Crystal & Symmetry & System & Method & Remark & Result \\
\hline
Nb_Rh at the Σ3 (111)[1$\bar{1}$0] STGB in CsCl-type RhAl & - & one solute atom per 0.61 nm² & PBEsol & not checked against measurements & segregation energy at the most stable site, relative to a substitutional site in bulk RhAl (negative = favorable segregation) -1.62 eV \\
H-covered Ge(100)-p(2×1) with all dimers doubly occupied (one H per dimer Ge) & - & surface Ge atom (bonded to 3 Ge, and to Si of the adsorbate; 0.1 Å above the adsorbate-free surface's top heavy atom) beside the adsorbed product of the step Ge-H* + SiH2(NEt2)2 → Ge-SiH2(NEt2)* + HNEt2, coverage 0.78 per nm² & PBEsol ΔSCF on r2SCAN+rVV10 geometries & its lab check passed, but had no case like this; a 3p hole stands in for the 3d one; the product may have lower forms & BE(Ge 3d5/2) relative to E$_{vac}$ of the surface prior to adsorption (single-line experimental calibration) 33.56 eV; Ge 3d5/2 BE shift from the substrate signal -0.15 eV \\
WC & #187 & bound Cl–vacancy pair, with the vacancy on the C site,, Cl next to 6 W and 8 C, including the vacancy's formation, Cl taken from HCl with release of H2, removed C referred to the pure element & RPBE on rescaled r2SCAN geometries & not checked against measurements & E$_{sol}$ (no ZPE) 4.72 eV; solution energy including r2SCAN zero-point energy 4.75 eV \\
zinc-blende InP & #216 & Se–vacancy defect pair (Se$_{P}$–Vac$_{In}$), charge -1, spin 1/2, about Cs symmetry, nucleus: In with 4 P at 2.54 to 2.57 Å, 2.55 Å from the atom with the most spin, mean of 2 alike & HSE06 & the isotropic part lacks core polarization & A(¹¹⁵In) principal value (smallest in magnitude) -96.8 MHz; principal ¹¹⁵In hyperfine coupling constant of intermediate magnitude -102 MHz; A(¹¹⁵In) principal value (largest in magnitude) -107 MHz \\
rock-salt MgO & - & B–Na defect pair (B$_{Mg}$–Na$_{Mg}$), charge -1, spin 1/2, about Cs symmetry, nucleus: Na with 6 O at 2.17 to 2.23 Å and 1 B at 2.56 Å, part of the defect, 2.56 Å from the atom with the most spin & r2SCAN on HSE06 geometries & - & ²³Na quadrupolar coupling constant C$_{Q}$ -1.01 MHz; net spin within the atom's Voronoi cell 0.005 electrons \\
a-SiO$_{2}$ (1.4 free OH nm⁻²) & - & etch step (*O)2SiF2 + HCl(g) → (*O)SiClF2 + *OH (HCl breaking the Si-O back bond; once the site has reacted with 1 HF), at the Si that starts bonded to F at 1.58, F at 1.58, O at 1.59 and O at 1.61 Å, whose 1.59 Å bond breaks, 1.45 nm² cell & transition-state theory on HSE06-D3(BJ)//r2SCAN+rVV10 with a ωB97M-V cluster correction & r2SCAN+rVV10 missed its lab check on barriers; one patch of a glass that a learned potential made; one site of one small amorphous model; the surface is metastable, as it has a lower form & common logarithm of the rate in s⁻¹ per empty site for crossing the barrier from the gas at 1 Torr and 25 °C -16.8; common logarithm of the rate in s⁻¹ per empty site for crossing the barrier from the gas at 1 Torr and 250 °C -9.0; common logarithm of the rate in s⁻¹ per empty site for crossing the barrier from the gas at 1 Torr and 600 °C -4.7; log₁₀[k(25 °C)/s⁻¹] for reaction from the adsorbed complex -12.3; log₁₀[k(250 °C)/s⁻¹] for reaction from the adsorbed complex -2.2; log₁₀[k(600 °C)/s⁻¹] for reaction from the adsorbed complex 3.1 \\
fluorinated wurtzite ZnO(10$\bar{1}$0) with 11.9 F per nm² & - & surface O atom (bonded to 2 Zn, and to Mo of the adsorbate; 1.8 Å below the adsorbate-free surface's top heavy atom) beside intact adsorbed MoO2Cl2, coverage 0.75 per nm² & HSE06 ΔSCF on r2SCAN+rVV10 geometries & its lab check passed, but had no case like this; the surface is metastable, as it has a lower form; partly dissociated, with a bond stretched by over 18%; at best metastable, as a reacted form is lower; a bond of the surface opens & BE(O 1s) relative to E$_{vac}$ of the surface prior to adsorption (single-line experimental calibration) 537.55 eV; O 1s BE shift from the substrate signal 0.31 eV \\
monoclinic ZrO$_{2}$ & #14 & Tc at the Zr position, charge -1, spin 1, about C1 symmetry, nucleus: Zr with 7 O at 2.05 to 2.27 Å, 3.18 Å from the atom with the most spin & HSE06 & hardly checked against measurements for such a metal; the isotropic part is numerically unsure by about 3 MHz; the isotropic part lacks core polarization & smallest-magnitude principal value of the ⁹¹Zr hyperfine tensor -5.73 MHz; ⁹¹Zr principal hyperfine coupling constant of intermediate magnitude -6.36 MHz; A(⁹¹Zr) principal value (largest in magnitude) -7.25 MHz \\
hydroxylated bixbyite In2O3(111), with 3.4 bridging OH per nm² & - & reaction O-InMe2* + N2O → O-InMe(OMe)* + N2 (oxidant's insertion; following O-H* + InMe3 → O-InMe2* + CH4; the grafted In is bonded to one O and one OH of the surface), 1.78 nm² cell & r2SCAN+rVV10 & - & Δμ$_{⊥}$ per cell after the step vs. the surface before it (positive outward, any gas product removed) 0.03 e Å \\
elementary step Rh(MeNC(Me)NMe)(CO)$_{2}$* → Rh(CH$_{3}$NC(CH$_{3}$)NCH$_{2}$)(CO)$_{2}$* + H* on an Si-precovered (10.2 nm⁻²) Rh(111) slab & - & 1.57 nm² cell, Me-amd: N,N'-dimethylacetamidinate & harmonic transition-state theory on r2SCAN+rVV10//rev-vdW-DF2 & the same calculation in rev-vdW-DF2 missed its lab check on clean surfaces' barriers; the slab's lower magnetic state isn't used; may be too fast, as any rise to the separated fragments isn't counted & log₁₀ of the surface reaction probability per collision from the gas phase at 300 °C 0.0 \\
the reaction SiH3CH3* → CH3* + SiH3* on Ni/Si-terminated NiSi(111) precovered with 6.9 Cl per nm² & - & 1.16 nm² cell & RPBE//rev-vdW-DF2 & the barrier may be too high, as the path starts above the reactants' lowest state; the saddle has no imaginary mode on a rigid slab; the layer rearranges into a higher form than its reference, and a lower one may exist; the reactant is unbound in this method, so this means little & barrier height from the adsorbed reactant to the transition state 2.43 eV \\
HfZrO$_{4}$ & #7 & F–H defect pair (F$_{O}$–H$_{i}$), on the O site with 1 Hf + 2 Zr neighbours at a mean 2.11 Å, net spin 1 μB at charge +1 and 0 μB at charge 0, in a metastable form at charge +1 & HSE06 & one charge is never the lowest (negative U); such values missed their lab check & 0 K emission peak width (FWHM) for capture of a CBM electron by the +1 charge state 0.63 eV \\
amorphous phase of SnO$_{2}$ & - & reaction Sn-O + HBr → Sn-Br + H-O of one molecule with one Sn-O bond, at one 2.05 Å bond picked as typical, with the attacked Sn bonded to 6 O, and the leaving O to 3 Sn at angles of 102° and 130° to the bond & r2SCAN on r2SCAN+rVV10 geometries & the same calculation in r2SCAN+rVV10 missed its lab check on reaction energies; a learned potential made the glass; other bonds change too; the search is unsure in glasses with a metal; includes a lasting rearrangement of the glass & ΔE$_{rxn}$ (vs. free molecule + empty glass, negative = favourable) 3.05 eV \\
interface-adjacent O interstitial in the Al$_{2}$O$_{3}$/GaN(0001) heterostructure & - & 5.1 Å into the amorphous Al2O3 from interface 2, the N face, (000-1), of GaN against Al2O3, bonded to 2 Al + 1 O at charge 0, bonded to 3 Al at charge -2 & TASK & one site in one model; the same calculation in HSE06 missed its lab check & (0/-2) charge transition level above the VBM of GaN 0.38 eV \\
(111)-oriented Si slab with each top Si atom singly terminated by Cl & - & one impact of a neutral 50 eV Ar atom, incident along the normal, aimed at a point 0.1 Å from the highest Si atom, on a line that passes 0.10 Å from Cl 2.1 Å above the top and 0.10 Å from Si at the top, slab at 0 K, depths below the host's highest atom, negative above it & r2SCAN molecular dynamics & one trajectory, not a mean & potential energy gain after 0.8 fs -0.01 eV; potential energy gain after 5 fs 0.06 eV; potential energy gain after 9.2 fs 1.04 eV; potential energy gain after 13.5 fs 7.62 eV; potential energy gain after 18.8 fs 26.82 eV; potential energy gain after 20.1 fs 25.71 eV \\
bare (111) facet of bixbyite-structured Sc$_{2}$O$_{3}$ & - & ligand transfer O* + SOCl2 → O-SOCl* + Cl*, which hands Cl to a top Sc atom (originally bonded to 5 O), 1.67 nm² cell & r2SCAN+rVV10 & not checked against measurements & ΔE$_{ads}$ before reaction (negative if bound) -1.03 eV \\